Calculated properties

Li2ZnSiO4 (space group P21/c) by r2SCAN meta-GGA => rms vibrational amplitude of Li in the a direction at 298 K 0.112 Å, root mean square displacement (RMSD) of Li along the crystallographic b axis at 298 K 0.102 Å, root-mean-square displacement of lithium along the c axis at 298 K 0.106 Å, rms vibrational amplitude of Zn in the a direction at 298 K 0.085 Å, root mean square displacement (RMSD) of Zn along the crystallographic b axis at 298 K 0.078 Å, root-mean-square displacement of zinc along the c axis at 298 K 0.089 Å
F2O6P2Sn (space group P-3, trigonal) by r²SCAN+rVV10 => root-mean-square displacement of fluorine along the c axis at 298 K 0.099 Å, u_rms,⊥c(F, 298 K) 0.140 Å
LaAlIrO6 (space group P-31c) by r2SCAN meta-GGA => root-mean-square displacement of oxygen along the c axis at 298 K 0.091 Å, u_rms,⊥c(O, 298 K) 0.085 Å
BaMo2NiO8 (space group R-3, rhombohedral) by r²SCAN+U => root-mean-square displacement of oxygen along the c axis at 298 K 0.121 Å, u_rms,⊥c(O, 298 K) 0.110 Å